First-principles data

DFT (r2SCAN) gives B_i at the (101) twin in C54 TiSi2 (0.80 nm² of boundary area per solute atom, cell axes in order of increasing length a, b, c) (remark: not checked against measurements) a ΔE_seg for the preferred segregation site, vs an interstitial site in bulk TiSi2 (<0 = bound) of 0.22 eV.